We ran RPBE on N-terminated rock-salt TiN(111), 11 atomic planes thick, sandwiched between CsCl-type RuAl(110) (listed from the bottom up, matched at 6:10:6 surface cells, strained by up to 1.6%, each crystal's close-packed rows turned from the last one's by 19° then 19°) (remark: the same calculation in r2SCAN missed its lab check; an idealized interface) and found that its adhesion work between TiN and the top RuAl is 2.00 J m⁻².